We ran HSE06 on r2SCAN geometries on an O atom (neighbours In at 2.01 Å (which has 4 O), In at 2.11 Å (4 O), In at 2.14 Å (6 O); 2.23 Å from the defect) at an O vacancy (charge +1; the missing O was bonded to 2 In and 1 Zn; nearest metals Zn at 1.9 Å, In at 2.3 Å, In at 2.5 Å, Ga at 3.1 Å and Ga at 3.8 Å) in amorphous InGaZnO4 with a low mass density of 5.24 g cm⁻³ (remark: a learned potential made the glass; this form is never the stable one in HSE06) and found that its net s spin on the atom (in its PAW sphere) is 0.008 electrons and its net p spin on the atom (in its PAW sphere) is 0.025 electrons. When a pair made of a carbon vacancy and arsenic replacing silicon in 4H-carborundum (most stable geometry for each charge state) is calculated with DD-r2SCAN (remark: not checked against measurements), the transition level above valence band (0/-1) is 2.62 eV, the pressure coefficient of the transition level's height above the valence band (0/-1) is -1 meV/GPa and the pressure coefficient of the transition level's depth below the conduction band (0/-1) is 4 meV/GPa. When dissociative electron capture by gaseous CF2BrI to give CF2Br + I⁻ is calculated with ωB97M-V//ωB97X-D3(BJ) (remark: not checked against measurements), the thermochemical threshold energy at 0 K is -0.90 eV. We ran DFT-r2SCAN on an O atom (bonded to 3 In and 1 Zn; 3.48 Å from the defect) at interstitial H (charge -1; as a hydroxyl; nearest metals In at 2.6 Å, In at 2.6 Å, In at 2.6 Å, In at 2.7 Å and In at 3.4 Å) in amorphous phase of In-Ga-Zn-O with 10:1:1 cation stoichiometry (remark: not checked against measurements; a learned potential made the glass; it may ionize in a larger cell; metals trap two of the electrons, and in HSE06 such forms are almost never as stable as charge +1; without the cell's charged background, about 0.2 eV higher per unit of positive charge; with the core hole its sign may differ) and found that its initial-state O 1s binding-energy shift (relative to its element's mean in the defect-free film) is 0.43 eV and its initial-state O 1s binding-energy shift (relative to the same atom without the defect) is -0.06 eV.